Computed values

## {Lu12}[Ga8](Al12)O48:Ce
ΔSCF with PBEsol results
hν_em: 2.581 eV